Calculated properties

| Crystal | Symmetry | Case | Theory | Remark | Result |
|---|---|---|---|---|---|
| BaMg2Si2 | I4/mmm | La substituting for Ba, 1 in 5 | r2SCAN+SOC | - | DOS near EF (about ±0.4 eV) 0.303 states/eV per atom |
| W2Mo3S9Se | - | neutral S vacancy (site 8 of 9) in a sheet, 30-atom cell, from the pure elements | DFT-HSE06 | - | formation energy 3.0 eV |
| Fe4 Hf5 Pd1 | P4/mmm, tetragonal | (101)-oriented surface, 12.1 Å film | HLE17 | - | DOS near EF (about ±0.2 eV) 0.733 states/eV per atom |
| La3 S1 Sb2 | P3̄m1, trigonal | point defect S_Sb⁰, 24-atom cell, from the pure elements | SCAN | doubtful: it includes the strain energy of another functional's geometry | formation energy -1.7 eV |
| Pd3NiSe6 | R3 | - | DFT-r2SCAN | - | unit-cell parameter a 6.386 angstrom; cell parameter along the c axis 16.68 angstrom |
| Ta6FeAl2 | P-62m | - | DFT-r2SCAN | - | unit-cell parameter a 7.329 angstrom; cell parameter along the c axis 3.223 angstrom; density 13.24 g cm⁻³; mean nearest-neighbour (NN) spacing 2.620 angstrom; mean interatomic distance between aluminum and its 9 nearest neighbouring atoms 2.763 angstrom |
| Ag1 Mn1 Pd14 | P4/mmm, tetragonal | point defect V_Pd⁰ (site 3 of 5), 32-atom cell | MS-PBEl | - | DOS near EF (about ±0.4 eV) 1.219 states/eV per atom; spin polarization near the Fermi level -11.45 %; total magnetic moment per cell 16.36 μB; largest atomic spin magnetic moment 4.172 μB |
| Cs2RuF2I4 | I4/mmm | - | DFT-PBEsol | - | magnetization M 0.2 Bohr magnetons per atom |